formula; functional; strain and crowding energy [eV per dimer]; ionisation energy [eV]
dimer-reconstructed surface with H2N–Si(O)–Si–H units; DFT (PBE); 0.80; 4.04